Calculated properties

With a mean-field microkinetic model on RPBE//rev-vdW-DF2 (worse than guessing on published processes), we obtain for thermal ALD of copper on copper (111) from the amidinate precursor [Cu(iPr-amd)]2 with B2H6 as the second reactant (doses: 10 Pa for 2 s then 100 Pa for 10 s, with 5 s purges, iPr-amd: N,N'-diisopropylacetamidinate) (remark: this model missed its lab check; the precursor already loosens a ligand as it lands; the model has no sink for the precursor's carbon, so any that stays limits growth; no growth of Cu, with solid B favoured; that may be false, as this functional puts deposition too far uphill) a net Cu loading per cycle at T = 300 °C of 0.00 atoms/nm².